N dangling bond (backed by two Si) near the interface of Si₃N₄ on Si(001), 0.1 angstroms inside the Si₃N₄ (amorphous) from interface 2; HSE06 (remark: one site in one model; one charge is only metastable; the glass itself may hold the carrier; this method missed its lab check); thermodynamic charge-state transition energy (+1/0) from the top of the silicon valence band -0.88 eV; E_c − E(+1/0), Si 2.00 eV; thermodynamic charge-state transition energy (+1/0) measured from the valence band top of amorphous Si₃N₄ 0.56 eV; CTL (+1/0) depth below the a-Si₃N₄ CBM 3.88 eV
an O vacancy near the interface of HfO2/SiO2 on Si(001), 2.6 Å into the amorphous SiO2 from interface 4, the lower (001) face of Si against SiO2, at a site bonded to 2 Si; HISS (remark: one site in one model; one charge is only metastable; includes a wider rearrangement of the stack; not converged with the cell's size; the same calculation in HSE06 missed its lab check); thermodynamic charge-state transition energy (+2/0) from the top of the silicon valence band -0.66 eV; thermodynamic charge-state transition energy (+1/0) from the top of the silicon valence band -0.93 eV
Si dangling bond (backed by two Si and one O) near the interface of SiO2 on Si(001) (model 3), 0.8 angstroms inside the silicon from interface 2; HSE06 (remark: one site in one model; one charge is only metastable; this method failed its lab check); thermodynamic charge-state transition energy (0/-1) from the top of the silicon valence band 1.30 eV; E_c − E(0/-1), Si -0.17 eV; thermodynamic charge-state transition energy (0/-1) measured from the valence band top of amorphous SiO₂ 5.44 eV; CTL (0/-1) depth below the a-SiO₂ CBM 2.03 eV
interstitial H near the interface of Si4O5N2 on Si(001), 2.4 Å into the Si from interface 1, bonded to 2 Si at charge +1, bonded to 1 Si at charge -1; TASK (remark: one site in one model; a metastable level in HSE06; its depth differs with its charge; the same calculation in HSE06 missed its lab check); thermodynamic charge-state transition energy (+1/0) from the top of the silicon valence band 0.82 eV; thermodynamic charge-state transition energy (0/-1) from the top of the silicon valence band 0.43 eV
silicon vacancy close to the Si(001)/HfO₂ interface, HfO₂/Si(001) interface 1 at the upper face of the Si, 3.1 Å deep in Si, site with Si coordination number 4; HSE06 (remark: one site in one model; includes a wider rearrangement of the stack; this method missed its lab check); thermodynamic charge-state transition energy (0/-2) from the top of the silicon valence band 1.08 eV; E_c − E(0/-2), Si 0.04 eV; thermodynamic charge-state transition energy (0/-2) measured from the valence band top of amorphous HfO₂ 3.29 eV; CTL (0/-2) depth below the a-HfO₂ CBM 2.26 eV
dangling bond on a silicon atom with two Si and one O nearest neighbors, in the vicinity of the interface of the Si(001)/SiO₂/Al₂O₃ stack, depth 0.6 Å in the Si, upper (001) face against SiO₂, interface 1; TASK (remark: one site in one model; the same calculation in HSE06 failed its lab check); thermodynamic charge-state transition energy (0/-1) from the top of the silicon valence band 0.96 eV